## β-Si3N4 (space group #176), carbon–vacancy defect pair (C_Si–V_N), charge +1, on the N site with 3 Si at 1.73 Å, atom: C with 3 N at 1.38 to 1.40 Å, part of the defect
r²SCAN ΔSCF results
remark: such values missed their lab check
initial-state part of the C 1s shift (relative to C on Si's site at charge 0): 0.16 eV

## Si(OEt)4 adsorbed on Si(100)-(2×1), with one F on each dimer atom, coverage 0.85 per nm², reacted: split into SiC6H15O3F (with F from the surface, unbound) and C2H5O (on Si), 1 Si-O bond opened
rev-vdW-DF2//r²SCAN+rVV10 results
remark: not checked against measurements; other products may be lower
reactive adsorption energy from the gas (negative if exothermic): -0.94 eV

## amorphous HfO2 with 6.7 OH per nm², reaction O-H* + Hf(NMe2)4 → O-Hf(NMe2)3* + HNMe2 (Hf(NMe2)4 = tetrakis(dimethylamido)hafnium) at a full inhibitor layer of (dimethylamino)trimethylsilane (bound by SiMe3(NMe2) + H* → SiC3H9* + C2H7N; 2.5 per nm²), 1.19 nm² cell
HSE06-D3(BJ)//r²SCAN+rVV10 results
remark: not checked against measurements; one patch of a glass that a learned potential made; the top may be a constrained point on the way into the layer
transition-state energy (relative to the separated reactants): 0.70 eV
activation barrier (from the adsorbed state): 1.76 eV
shift of the transition-state energy by the inhibitor (inhibited less uninhibited surface, each at its best site): 2.75 eV

## MeOH adsorbed on α-quartz SiO2(0001) with 9.7 geminal silanols per nm², intact molecule, surface coverage 0.70 nm^-2
RPA+rSE@PBEsol//r²SCAN+rVV10 results
remark: the same calculation in CCSD(T)-corrected RPA+rSE missed its lab check
adsorption energy (negative if bound): -0.59 eV

## a-InGaZnO4 at a low density of 5.53 g/cm³, Zn atom (bonded to 4 O at 1.96 to 2.03 Å), defect-free, melt-quenched sample 5
DFT-r2SCAN results
remark: such values missed their lab check; a learned potential made the glass
quadrupole coupling C_Q of ⁶⁷Zn: 14.4 MHz
field-gradient asymmetry η: 0.53

## CH2C(O)CHC(CH2)O(ads) → CH2C(O)CHC(CH)O(ads) + H(ads) on the Mo(321) surface
rev-vdW-DF2 results
remark: not checked against measurements
reaction energy (each species adsorbed separately): -0.73 eV

## the reaction CH2NH* → CH2* + NH* on N/Ti-terminated TiN(100)
rev-vdW-DF2 results
remark: the barrier may be too low, as DFT didn't follow the whole path
C-N distance in the transition state (breaking bond): 3.27 Å
magnitude of the transition state's imaginary frequency (rigid slab): 10 cm-1
net Bader charge on the adsorbate in the transition state: -1.36 e
zero-point correction to the forward barrier: -0.19 eV

## amorphous oxide with a metal composition of In:Ga:Zn = 1:3:2, H atom (of a hydroxyl; nearest O at 0.971 and 2.54 Å; its O has Ga at 1.99 Å (which has 5 O), Ga at 2.02 Å (4 O), In at 2.43 Å (5 O)) at an O vacancy holding two H (charge +2; as one H on metal and a hydroxyl; the missing O was bonded to 2 In, 1 Ga and 1 Zn; nearest metals Ga at 1.7 Å, In at 2.2 Å, Zn at 2.6 Å, In at 2.7 Å and Ga at 3.7 Å)
LAK on r²SCAN geometries results
remark: such values missed their lab check, which had only other elements; a learned potential made the glass
quadrupole coupling C_Q of ²H: 0.285 MHz
field-gradient asymmetry η: 0.03

## amorphous In-Ga-Zn oxide (In:Ga:Zn = 1:2:1), O atom (neighbours Ga at 1.85 Å (which has 4 O), Ga at 1.97 Å (5 O), In at 2.10 Å (5 O)), defect-free, quenched sample 2, 1 eV broadening, energy scale calibrated to ZnO's measured peak
LAK with a full core hole on r²SCAN geometries results
remark: such values missed their lab check; a learned potential made the glass
onset of the O K-edge absorption (where the cross-section reaches 0.25 Mb): 532.50 eV
centroid of the O K-edge absorption (over 528 to 548 eV): 538.42 eV
peak energy of the O K-edge absorption (1st of 2 peaks): 533.8 eV
peak energy of the O K-edge absorption (2nd of 2 peaks): 536.5 eV

## gas-phase reaction La(NMe2)3 → LaH(NMe2)2 + MeN=CH2
r²SCAN-D4//PBE0-D3(BJ) results
remark: not checked against measurements; the saddle lies below the separated products
activation enthalpy at 298 K (one step): 111.9 kJ/mol

## adsorbate-free Ru(0001), C atom (bonded to 2 H, N and C) of intact adsorbed BuNH2, adsorption density 0.99 nm⁻²
RPBE ΔSCF on r²SCAN+rVV10 geometries results
remark: not checked against measurements
core-level C 1s binding-energy shift (relative to C bonded to 2 H, N and C in gaseous BuNH2, after adding the adsorbate-free surface's work function): -0.46 eV

## Al2Cu (space group #140), ruthenium diffusion via vacancies, replacing aluminum, with an aluminum-site vacancy as its partner
optB86b-vdW on r²SCAN geometries results
remark: not checked against measurements; a lower resting form in this method isn't counted
solute-vacancy binding energy (positive if they attract): 0.19 eV

## Cu (space group #225), atomic N_ads on the (111) face, fcc-site N* at the step with bonds to 2 Cu(edge) and 1 Cu(terrace), 1 N* per 7.6 Å of close-packed B step (triangular microfacet), unreconstructed vicinal (332), 11.7 Å terraces
DFT-PBEsol results
height above the unrelaxed step edge: 0.94 Å
offset from the unrelaxed step edge towards the lower terrace: -0.69 Å
shortest N-Cu distance: 1.81 Å

## loss of H⁻ from ZnH(NH2) on gas-phase electron attachment to leave neutral Zn(NH2)
PBE0-D3(BJ)//ωB97X-D3(BJ) results
remark: not checked against measurements
thermochemical threshold energy at 0 K: 2.75 eV

## reaction Ir(C2H4)2Cp(g) + 20 N2O(g) → Ir(s) + 9 CO2(g) + 9/2 H2(g) + 20 N2(g) + 2 H2O(g)
rev-vdW-DF2 results
remark: this method missed its lab check, putting depositions too far uphill
electronic reaction energy: -46.98 eV
reaction free energy with each gas at 1 bar (200 °C): -58.39 eV
reaction free energy with each gas at 1 bar (300 °C): -60.43 eV
reaction free energy with each gas at 1 bar (400 °C): -62.51 eV

## the reaction Ta(CH3)Cl2* → TaCl2* + CH3* on Si-terminated TaSi2(10-12)
optB88-vdW//rev-vdW-DF2 results
remark: this method puts whole depositions too far uphill; the surface itself rearranges
reaction energy (each species adsorbed separately): -0.31 eV

## isolated Ru adatom on Ti(0001) under 3% biaxial compressive strain
RPBE results
remark: not checked against measurements; probably depends on the cell's size; the clean slab's structure differs between functionals
hopping diffusion barrier in the easiest direction: 0.273 eV

## OH-terminated a-MoO3 (4.1 OH/nm²) as a model for molybdenum native oxide, reaction O-[C3H9Si]* + MoO2Cl2 → O-MoOCl2(O[C3H9Si])* at a full inhibitor layer of (dimethylamino)trimethylsilane (bound by SiMe3(NMe2) + H* → SiC3H9* + C2H7N; 2.7 per nm²), less one molecule per cell,, 1.46 nm² surface unit cell, gas-phase pressure of 10 Pa
transition-state theory on rev-vdW-DF2//r²SCAN+rVV10 results
remark: not checked against measurements; from a constrained structure, not a true saddle; one patch of a glass that a learned potential made; the product can fall back, so it assumes a further step that takes 1 s; with estimated vibrations
log10 of the net rate per site in s⁻¹, ignoring competing reactions (250 °C): -16.2
log10 of the net rate per site in s⁻¹, ignoring competing reactions (400 °C): -14.7
log10 of the net rate per site in s⁻¹, ignoring competing reactions (550 °C): -14.6

## gaseous [GaI3]2, name: gallium triiodide dimer
ωB97M-V//ωB97X-D3(BJ) results
change in the cation's energy on relaxing from the neutral's geometry (the cation is rearranged): -0.89 eV
change in the anion's energy on relaxing from the neutral's geometry (the anion is rearranged): -1.02 eV